- Sc5NCl8 (C2/m): r2SCAN meta-GGA plasma frequency 1.88 eV, rms Fermi velocity 3.42 ×10⁵ m/s, resistivity times mean free path 52.3 ×10⁻¹⁶ Ω m², lowest plasma frequency 0.22 eV, highest plasma frequency 3.24 eV, resistivity times mean free path along best axis 18.1 ×10⁻¹⁶ Ω m²
- LaRhZnGe$_2$ (I$\bar{4}$m2, tetragonal): r2SCAN meta-GGA plasma frequency 3.71 eV, rms Fermi velocity 4.63 ×10⁵ m/s, resistivity times mean free path 17.6 ×10⁻¹⁶ Ω m², lowest plasma frequency 3.52 eV, highest plasma frequency 4.07 eV, resistivity times mean free path along best axis 14.3 ×10⁻¹⁶ Ω m²
- La$_2$In$_3$Ge$_3$ (Pmmm, orthorhombic): r2SCAN meta-GGA plasma frequency 5.99 eV, rms Fermi velocity 8.30 ×10⁵ m/s, resistivity times mean free path 12.2 ×10⁻¹⁶ Ω m², lowest plasma frequency 5.93 eV, highest plasma frequency 6.11 eV, resistivity times mean free path along best axis 11.6 ×10⁻¹⁶ Ω m²
- Sr2CuAu3As4 (P-4m2): r2SCAN meta-GGA plasma frequency 4.03 eV, rms Fermi velocity 6.28 ×10⁵ m/s, resistivity times mean free path 20.8 ×10⁻¹⁶ Ω m², lowest plasma frequency 2.51 eV, highest plasma frequency 4.60 eV, resistivity times mean free path along best axis 16.4 ×10⁻¹⁶ Ω m²